DFT results

At the r2SCAN level, Y₂₇SiB₅₃ (P6̄m2, #187) shows a volume of 12.3 Å³/atom.
According to r2SCAN, TiRh₁₅Co₈S₃₂ (R3m, #160) has a volume of 16.9 Å³/atom.
At the r2SCAN level, Al₈NiSi₇O₂₈ (P1, #1) shows a volume of 10.7 Å³/atom.
According to r2SCAN, Pd₂BiO₄ (P1̄, #2) has a volume of 12.9 Å³/atom.
At the r2SCAN level, Cu2IrGa (P4/mmm) shows a volume of 12.8 Å³/atom.
At the r2SCAN level, NaAg3HfS4 (P-43m) shows a volume of 25.3 Å³/atom.
At the r2SCAN level, HfCo4Ge2 (P42/mnm) shows a volume of 13.3 Å³/atom.
At the r2SCAN+rVV10 level, Sc₆O (R3̄, #148) shows a volume of 20.7 Å³/atom.